Computed values

silicon, chromium at a substitutional site (CrSi), charge -1, spin 3/2, about C3v symmetry, nucleus: Si with 4 Si at 2.36 Å, 3.84 Å from the atom with the most spin, mean of 6 alike
functional: HSE06
site spin magnetisation (Voronoi-cell integration): -0.010 electrons
s-projected spin magnetization within the atom's PAW sphere: 0.001 electrons
p contribution to the site's PAW-sphere spin magnetisation: -0.001 electrons
integrated d spin density inside the atomic PAW sphere: -0.002 electrons